r2SCAN run on monoclinic Si5C3Ge2 in Cm finished: a-axis length = 11.49 Å, b-axis length = 3.324 Å, unit-cell parameter c = 8.367 Å, calculated density = 3.855 g/cc, avg. NN distance rNN = 2.000 Å, β (conventional cell) = 119.8 degrees
PBE run on rhombohedral Ga3PO7 in R3m, neutral O interstitial (O(i)), pure-element reservoirs, 33-atom supercell (remark: doubtful: it includes the strain energy of another functional's geometry) finished: defect formation enthalpy ΔHf = 2.5 eV
PET-OMAD-S (machine-learned potential) run on rocksalt MgS, (110) surface, 5.5 Å thin film finished: γ_surf = 1.1 J/m2
PBEsol run on ilmenite-type LiTaO3, W replacing Ta (WTa), 12.5% W doping finished: total spin magnetic moment of the cell = 1 μB, maximum local spin moment = 0.587 μB